[PBEsol] NaScAg2Cl6 (space group R3), +0.75% biaxial strain in the (0001) plane: softest optical mode frequency at q = 0 (negative if unstable) = 34.87 cm-1, relative permittivity εr (electronic contribution, averaged over directions) = 3.877, orientationally averaged refractive index in the long-wavelength limit = 1.969, double refraction (ne − no) = -0.043